DFT results

Calculations on HfAuCu4 [F-43m, no. 216] (at 8 GPa) with DFT-HSE06 yield a lowest optical phonon at the zone centre (negative if imaginary) of 111.3 cm⁻¹. Calculations on MoPd5 [Cmmm, no. 65] with DFT-r2SCAN yield a lowest optical phonon at the zone centre (negative if imaginary) of 117.8 cm⁻¹. With DFT-HSE06, we obtain for AgInSb2 [Pmm2, no. 25] (remark: doubtful: it relaxed to a cell whose proportions differ from the given one's by over 8%) a lowest optical phonon at the zone centre (negative if imaginary) of -56.96 cm⁻¹. Calculations on VZrCN [P4/nmm, no. 129] with DFT-PBEsol yield a lowest optical phonon at the zone centre (negative if imaginary) of 140.9 cm⁻¹.